DFT results

Compound, System, Functional, Remark, "Apparent activation barrier, referenced to the gas-phase reactant [eV]"
SiH(CH₃)₃* → Si(CH₃)₃* + H* on Ru(0001) precovered with 11.8 Si/nm², A = 1.02 nm², RPBE//rev-vdW-DF2, the surface itself rearranges; counts from the reactant's rearranged layer, 0.59
H₂O* → OH* + H* on Mo(110) precovered with 10.7 F/nm², A = 1.12 nm², optB88-vdW//rev-vdW-DF2, "the same calculation in rev-vdW-DF2 missed its lab check on clean surfaces' barriers; the layer has a lower arrangement that the search missed; the barrier may be too high, as the path starts above the reactants' lowest state; any barrier to entering the layer is left out", -0.02
Zn(C₂H₅)Cl* → ZnCl* + C₂H₅* on Rh(111), -, rev-vdW-DF2, "this method missed its lab check; only an estimate, as no saddle converged; a reactant or product has no intact minimum", -1.44